First-principles data

Task: estimate the DFT (r2SCAN) result for CoRh7Al8 (Fd-3m, No. 227) (distant dopant pair).
Answer: closest separation of the Co atom pair 5.130 Å